Calculated properties

- TiSiC2 (R3m), on the lattice of ZrSiC2: LDA (VWN) (remark: doubtful) orientationally averaged effective hole mass (harmonic average) 0.678 m_e
- tritin tetranitride (P31c): HSE06@PBE calculated band gap 1.44 eV; vs experimental value: Sn3N4 (γ, spinel, Fd-3m): band gap = 1.55 eV
- InAlAsSb (R3m): MACE-MPA-0 (machine-learned potential) atomic volume 29.3 Å3/atom
- CoCuSi2 (Pmc2_1), -1% biaxial strain in the (001) plane: WC calculated band gap 0.00 eV
- PbSrHf2O6 (P4/mmm): LDA CBM effective mass 0.64 m_e
- cubic barium metatitanate: GLLB-SC CBM effective mass 0.77 m_e; vs experimental value: BaTiO3 (P4mm): electron mass = 6.5 m_e
- Ta2Al3C4 (P6_3/mmc): SevenNet-l3i5 (machine-learned potential) atomic volume 11.3 Å3/atom
- HgZnSeTe (Pmm2): r²SCAN+D3(BJ) (remark: doubtful: it includes the strain energy of another functional's geometry) enthalpy of formation -0.19 eV atom⁻¹
- NaAlTe2 (I4/mcm): PET-OMAD-S (machine-learned potential) atomic volume 28.0 Å3/atom
- disodium telluride (P6_3/mmc): HSE06 calculated direct gap Eg,dir 1.671 eV
- SrPbHfTiO6 (Pmm2): PBE orientationally averaged effective hole mass (harmonic average) 0.540 m_e
- La2MoN2O2 (P-6m2), at 6 GPa: PBEsol magnetization M 0.13 μB per atom
- In2GeHfO7 (Cm): HSE06@PBE calculated band gap 4.14 eV
- Sc2AgAl (F-43m): PBE (remark: without LO-TO splitting) highest Γ-point phonon frequency 244 1/cm
- SrBi2Te4, sheet: PBEsol ionisation energy 5.64 eV
- Zn2SSe (P3m1), -1.5% biaxial strain in the (0001) plane: RPBE atomic volume 22.2 Å3/atom